r2SCAN+rVV10 gives a regular Hf-O bond near the interface of HfO2/nitrided SiO2 on Si(001) (1.1 Å into the amorphous SiO2 from interface 2, the first interface of SiO2 with HfO2, total charge 0, reaction: Hf-O + H2O → Hf-OH + H-O) (remark: one path at one site in one model; the end is hardly a minimum; not checked against measurements) a backward barrier of 0.00 eV and a reaction energy (negative = exothermic) of 2.08 eV.
r2SCAN+rVV10 gives an isolated slab with 12 metal-atom layers built from bulk ferroelectric Pca21 ZrO₂ in the (001) orientation (Ps along c, 1×2 surface mesh, O²⁻ added to and removed from the positive and negative faces respectively, 1 each per 53 Å² cell) (remark: not checked against measurements) a relative polar displacement (film center/bulk, along P_bulk) of 109 %, a magnitude of the in-plane relative cation–anion displacement in the middle of the slab of 0.003 Å and a polar displacement of cations relative to anions at the film center, toward the positive surface of 0.314 Å.
PBE0-D3(BJ)//ωB97X-D3(BJ) predicts that gaseous RhCp(NH3) (name: ammine(cyclopentadienyl)rhodium) (remark: not checked against measurements) has an IP_vert of 5.93 eV and a first adiabatic ionization energy of 5.67 eV.
r2SCAN+rVV10 predicts that initially bare Mo(100), after adsorbing 2.5 F per nm² (0.79 nm² cell) (remark: a rebuilt layer, which a real surface needn't reach; from a provisional projection; r2SCAN+rVV10's magnetism here may be an artefact) has a mean ICOHP per F-Mo bond, added F with 2 Mo neighbors of -2.58 eV and a mean BO(F–Mo) by ICOBI, added F bonded to 2 Mo of 0.29.
ωB97X-D3(BJ) gives gaseous GaMe2(iBu) (name: isobutyldimethylgallium) a zero-point energy of 5.259 eV.
r2SCAN+rVV10 gives HfO₂ with the monoclinic P21/c crystal structure (polar-phase (011) in-plane lattice, ε∥ = +2%, this phase in its lowest-energy epitaxial orientation) an effective coordination of Hf atoms of 6.7, a mean bond length around Hf of 2.123 Å, an effective coordination of O atoms of 3.4 and a mean bond length around O of 2.120 Å.
PBE0-D3(BJ)//ωB97X-D3(BJ) gives gaseous ReH3 (name: rhenium trihydride) (remark: not checked against measurements; a ground state's spin is unsure; the ion may have a lower form) an EA (adiabatic) of 1.19 eV.
RPBE predicts that the coincidence interface of Mo(110) with N-terminated WC-type TaN(0001) (15:14 heterointerface supercell, azimuthal angle 0.4°, misfit strain of 1.4% and -0.7% accommodated in TaN) (remark: the same calculation in r2SCAN missed its lab check; an idealized interface; the parted face is only metastable) has a Wad of 4.15 J/m^2 and a work of separation for a clean split at the interface, with no atoms transferred between the faces of 4.54 J/m^2.